Computed values

Compound & Symmetry & Case & Theory & Total magnetic moment per atom [μB/atom] \\
\hline
orthorhombic MnPd$_2$ & Fmmm, No. 69 & - & r2SCAN & 0.00 \\
corundum-type V2O3 & R-3c & at 3 GPa & r2SCAN & 0.80 \\
Mn3Al2Sn & Cmmm & - & r2SCAN & 1.59 \\
trigonal Rb$_2$MoF$_6$ & P$\bar{3}$m1, No. 164 & - & r2SCAN & 0.22 \\